With DFT (r2SCAN), we obtain for ZnMg3O4 (Pm-3m, No. 221) an elastic shear modulus of 119 GPa and a Young's modulus of 290 GPa.

With r²SCAN+rVV10, we obtain for ScGe3Te6 (P-1, No. 2) an elastic shear modulus of 14 GPa and a Young's modulus of 35 GPa.

With DFT (r2SCAN), we obtain for γ-tellurium dioxide an elastic shear modulus of 29 GPa and a Young's modulus of 65 GPa. When TeO2 (amorphous) is measured, the shear modulus is 20.6 GPa (298 K, ultrasonic) and the Young's modulus is 50.7 GPa (298 K, ultrasonic).

With r²SCAN+rVV10, we obtain for AuAgTe4 (P2/c, No. 13) an elastic shear modulus of 21 GPa and a Young's modulus of 52 GPa.

Calculations on In2Pt2Sc (Pmmn, No. 59) with DFT (r2SCAN) yield an elastic shear modulus of 36 GPa and a Young's modulus of 99 GPa.

With DFT (r2SCAN), we obtain for SrIr4B4 (P42/n) an elastic shear modulus of 86 GPa and a Young's modulus of 230 GPa.

Calculations on Bi4As3Se (Pm, No. 6) with DFT-PBEsol yield an elastic shear modulus of 18 GPa and a Young's modulus of 48 GPa.

With r²SCAN+rVV10, we obtain for ZnLa2Sb4 (P-4m2, No. 115) an elastic shear modulus of 33 GPa and a Young's modulus of 84 GPa.